bare Cu(111) versus amorphous Ta2O5 with 4.7 OH per nm², initial uptake of HfCl4 after the inhibitor pyridine (100 Pa; a full layer wherever it stays), precursor at 10 Pa | transition-state theory on rev-vdW-DF2//r²SCAN+rVV10 (no better than guessing on published processes) (remark: this method missed its lab check on sticking probabilities; first steps on ideal surfaces, not a film's selectivity; one patch of a glass that a learned potential made; the limits are for a further step that takes 1 s or no time; the slab has a lower form; this approach missed its lab check on selectivity; uptake on Cu(111) is rough; uptake on Ta2O5 may be too high) | lower bound on the orders of magnitude by which uptake is faster on Cu(111) than on Ta$_2$O$_5$ at 150 °C: -8.8 | lower bound on the orders of magnitude by which uptake is faster on Cu(111) than on Ta$_2$O$_5$ at 250 °C: -10.2 | lower bound on the orders of magnitude by which uptake is faster on Cu(111) than on Ta$_2$O$_5$ at 350 °C: -11.1 | upper bound for the uptake rate on Cu(111) relative to that on Ta$_2$O$_5$, as log10, at 150 °C: 0.0 | upper bound for the uptake rate on Cu(111) relative to that on Ta$_2$O$_5$, as log10, at 250 °C: 0.0 | upper bound for the uptake rate on Cu(111) relative to that on Ta$_2$O$_5$, as log10, at 350 °C: -0.1